With DFT-r2SCAN, we obtain for chalcopyrite AgAlTe2 a formation enthalpy of -0.44 eV/atom.
With DFT-r2SCAN, we obtain for Cu substituting for Si (site 1 of 5) in Co2Ni2Si7Ge in Fmm2 (1 in 14) a ΔE_sub of 1.20 eV.
With PBE+D3, we obtain for a Mg atom occupying an Al lattice site (Mg_Al) in GaAlN2 in Pmc21 (1 in every 8 substituted) (remark: doubtful: the moment doesn't fit the electron count, so bands are partly filled on this k-mesh) a total magnetic moment per cell of 0.595 μ_B and a max. atomic spin moment m_s of 0.063 μ_B.
With MACE-MPA-0 (machine-learned potential), we obtain for a (001) slab of TiAu2 in I4/mmm (16.9 Å slab) an E_surf of 1.24 J m⁻².
Calculations on a neutral Cu antisite on the Al site (Cu_Al) in AuCuAl4 in I422 (24-atom supercell) with DFT-PBE yield a DOS near E_F (about ±0.4 eV) of 0.354 states/eV per atom.
Calculations on Y2Sc4AlGaN8 in P1 with DFT-r2SCAN yield a theoretical bandgap of 0.96 eV.
Calculations on a neutral Al monovacancy (V_Al) (site 1 of 6) in Al6N5P in Cm (36-atom supercell) with HSE06@PBE (remark: doubtful) yield a theoretical widest DOS gap near the Fermi level E_F of 1.362 eV.
Calculations on a (11-20) slab of wurtzite MgSe in P63mc (4.2 Å slab) with DFT-r2SCAN yield an E_surf of 0.45 J m⁻².
With DFT-r2SCAN, we obtain for the (010) surface of Fe3Co2 in Fmmm (7.9 Å film) a WF of 4.95 eV.
With EAM (force field), we obtain for Co2Pt3Ni in C2/m a lowest zone-center optical phonon frequency (negative if imaginary) of 67.66 cm⁻¹.
Calculations on a (11-20) slab of Cs2PtC2 in P-3m1 (8.6 Å slab) with DFT-r2SCAN yield a VBM depth below vacuum of 2.06 eV.
Calculations on a neutral Se monovacancy (V_Se) in AgSnSe2 in R-3m (relative to the pure elements, supercell of 28 atoms) with DFT-PBEsol (remark: doubtful: it includes the strain energy of another functional's geometry) yield an E_f of 1.90 eV.
With DFT (LDA), we obtain for In16Se11S in Pm a formation enthalpy of -0.41 eV/atom.
With DFT-HSE06, we obtain for a (010) slab of Ge2STe in Cm (8.0 Å slab) an E_vac − E_CBM of 3.90 eV.
Calculations on a two-dimensional crystal of In6Te3Se2S with DFT-PBEsol yield a theoretical bandgap of 1.38 eV.
With SevenNet-l3i5 (machine-learned potential), we obtain for the (110) surface of ScTaRuFe in P4mm (8.7 Å film) an E_surf of 1.59 J m⁻².